Calculated properties

Crystal & Symmetry & Functional & Result \\
\hline
monoclinic Fe2 Mg1 Pd8 & C2/m, #12 & r²SCAN & μ_0M_s 0.61 T; degree of spin polarisation at the Fermi energy -57 % \\
monoclinic Ac2 K3 Pu1 Se6 & C2/m, #12 & r2SCAN+rVV10 & μ_0M_s 0.15 T \\
NaTl2VBr6 & R-3 & r2SCAN+U+rVV10 & μ_0M_s 0.079 T \\
LiAgNpCl6 & P-31c & r2SCAN+U & μ_0M_s 0.15 T \\
Ni2Rh & C2/c & r²SCAN & μ_0M_s 0.85 T; degree of spin polarisation at the Fermi energy -61 % \\
monoclinic Mn(CO3)2 (manganese(IV) carbonate) & P2_1/c, #14 & r2SCAN+U & μ_0M_s 0.39 T \\
Pd7Au & Fm-3m & r²SCAN & μ_0M_s 0.21 T; degree of spin polarisation at the Fermi energy -49 % \\
tetragonal Cr1 Ni9 Sn2 & P4/mmm, #123 & r²SCAN & μ_0M_s 0.15 T; degree of spin polarisation at the Fermi energy 59 % \\